Computed values

crystal	space group	functional	result
SrIn2	Imma	r²SCAN	colour parameter L* 83; colour parameter a* -1; CIELAB b* -1; C* 2
Sr2YPt4In3	P-4m2	r²SCAN	density of states at the Fermi energy including spin-orbit interaction 0.53 per eV per atom
Ag2Au3In	Pmmn	r²SCAN	occupation n_5p per In atom 2.6; band center ε_5p − EF of occupied In states -3.78 eV
Ag2CuTeS4	I-4	r²SCAN	electric field gradient Vzz at S 14.4 ×10²¹ V/m²; S quadrupolar asymmetry parameter ηQ 0.09; modulus of the sulfur nuclear quadrupole coupling e²Qq/h 24.1 MHz; highest NQR transition frequency for S 12.1 MHz